{"compound": "VS", "space_group": "P-6m2", "method": "MS2", "electronic density of states near the Fermi level (within about 0.2 eV) [states/eV per atom]": 0.760, "mean Fermi velocity ⟨vF⟩ [10⁵ m/s]": 3.499}
{"compound": "ScAg2", "space_group": "I4/mmm", "method": "DFT (PBE)", "electronic density of states near the Fermi level (within about 0.2 eV) [states/eV per atom]": 0.394, "mean Fermi velocity ⟨vF⟩ [10⁵ m/s]": 5.180}
{"compound": "NbMoIr6", "space_group": "P-6m2", "system": "pressurized to 2.5 GPa", "method": "DFT-LDA", "electronic density of states near the Fermi level (within about 0.2 eV) [states/eV per atom]": 0.466}
{"compound": "TiRu", "space_group": "Pm-3m", "system": "lattice fixed to that of VRu", "method": "DFT (PBE)", "electronic density of states near the Fermi level (within about 0.2 eV) [states/eV per atom]": 0.264, "mean Fermi velocity ⟨vF⟩ [10⁵ m/s]": 7.485, "intraband plasma frequency ωp (isotropic average) [eV]": 5.567, "direction-averaged ρλ [10⁻¹⁶ Ω m²]": 12.45}
{"compound": "B2 MgAu", "space_group": "Pm-3m", "system": "at 10 GPa", "method": "DFT-LDA", "electronic density of states near the Fermi level (within about 0.2 eV) [states/eV per atom]": 0.266, "mean Fermi velocity ⟨vF⟩ [10⁵ m/s]": 13.65}
{"compound": "VPtS4", "space_group": "P2/m", "system": "pressurized to 6 GPa", "method": "DFT (PBEsol)", "electronic density of states near the Fermi level (within about 0.2 eV) [states/eV per atom]": 0.433, "spin polarization P close to the Fermi level [%]": 68.64, "largest atomic spin magnetic moment [μB]": 1.059}
{"compound": "Ni4ZnO5", "space_group": "Immm", "system": "-1.5% biaxial strain in the (001) plane", "method": "DFT (PBEsol)", "electronic density of states near the Fermi level (within about 0.2 eV) [states/eV per atom]": 0.664, "spin polarization P close to the Fermi level [%]": -17.82, "largest atomic spin magnetic moment [μB]": 1.311, "total energy per atom referenced to zero strain [meV/atom]": 2.365, "mean biaxial stress (tension positive) [GPa]": -2.564}
{"compound": "CeZr", "space_group": "R-3m", "system": "+1.5% biaxial (0001) strain at constant perpendicular cell length", "method": "RPBE", "electronic density of states near the Fermi level (within about 0.2 eV) [states/eV per atom]": 2.360, "mean Fermi velocity ⟨vF⟩ [10⁵ m/s]": 2.677}
{"compound": "PtIn4", "space_group": "Im-3m", "method": "DFT-LDA", "remark": "doubtful", "electronic density of states near the Fermi level (within about 0.2 eV) [states/eV per atom]": 0.551}
{"compound": "ZrTaSi2", "space_group": "Pmm2", "system": "on the lattice of TiTaSi2", "method": "SCAN", "electronic density of states near the Fermi level (within about 0.2 eV) [states/eV per atom]": 0.453, "mean Fermi velocity ⟨vF⟩ [10⁵ m/s]": 6.282}
{"compound": "WReS2Se2", "system": "2D slab", "method": "WC", "electronic density of states near the Fermi level (within about 0.2 eV) [states/eV per atom]": 0.451}
{"compound": "gadolinium hexaboride", "space_group": "Pm-3m", "system": "lattice fixed to that of LaB6", "method": "DFT (PBE)", "remark": "doubtful", "electronic density of states near the Fermi level (within about 0.2 eV) [states/eV per atom]": 0.317, "spin polarization P close to the Fermi level [%]": -70.77}
{"compound": "BiNbTe4", "space_group": "P-6m2", "method": "DFT-LDA", "electronic density of states near the Fermi level (within about 0.2 eV) [states/eV per atom]": 0.865}
{"compound": "LaIn3", "space_group": "Pm-3m", "method": "LDA+U", "electronic density of states near the Fermi level (within about 0.2 eV) [states/eV per atom]": 0.523}
{"compound": "TaMoO4", "system": "2D slab, in-plane εxx = εyy = -1.5%", "method": "r2SCAN meta-GGA", "electronic density of states near the Fermi level (within about 0.2 eV) [states/eV per atom]": 0.303}
{"compound": "NbNiV2Si4", "space_group": "Pmm2", "method": "DFT (PBE)", "electronic density of states near the Fermi level (within about 0.2 eV) [states/eV per atom]": 0.477}